Computed values

r²SCAN run on 4H-carborundum (space group P6_3mc, no. 186), B-B pair (B(Si)–B(Si)), 4H polytype, charge 0, on the Si site with 4 C at 1.89 to 1.90 Å (remark: such values missed their lab check) finished: initial-state C 1s binding-energy shift from the perfect crystal (one atom 4.0 Å from the defect's centre) = 0.17 eV, initial-state Si 2p binding-energy shift from the perfect crystal (one atom 4.4 Å from the defect's centre) = 0.15 eV, initial-state C 1s binding-energy shift from the perfect crystal (one atom 6.1 Å from the defect's centre) = 0.23 eV